DFT results

According to DFT (PBEsol), InAlN2 (P4/mmm) (on the lattice of GaAlN2) has an avg. NN distance rNN of 2.070 Å and an In-site bond length averaged over the 6 nearest neighbours of 2.070 Å.
According to DFT (PBEsol), TiTaCo6 (P4/mmm) (+2% uniaxial strain along [100], other dimensions held) has an avg. NN distance rNN of 2.503 Å, a minimum first-shell distance around Co of 2.492 Å and a d_max from Co to its first coordination shell of 2.560 Å.